When Y₃AuSe₂ (space group Immm, no. 71) is calculated with r2SCAN+rVV10, the first-neighbor distance r(Y–Au) is 2.87 Å and the first-neighbor distance r(Y–Se) is 2.91 Å.
When Sr₅As₃ (space group P6₃/mcm, no. 193) is calculated with r2SCAN+rVV10, the first-neighbor distance r(Sr–As) is 3.08 Å.
We ran r2SCAN+rVV10 on AgAuGa₂Se₄ (space group I4̄, no. 82) and found that its first-neighbor distance r(Ga–Se) is 2.42 Å, its first-neighbor distance r(Au–Se) is 2.60 Å and its first-neighbor distance r(Ag–Se) is 2.62 Å.
We ran r²SCAN on Pd8Ge2S (space group C2/m) and found that its first-neighbor distance r(Pd–Ge) is 2.40 Å and its first-neighbor distance r(Pd–S) is 2.46 Å.